crystal; symmetry; functional; calculated Kane energy of the transition across the least direct gap [eV]; calculated height of the onset of absorption above the band gap [eV]; birefringence at 589 nm; refractive index at 589 nm
Zn₃CoFe₈O₁₆; P4̄m2; r2SCAN+U; 0.00; 1.00; 0.029; 2.50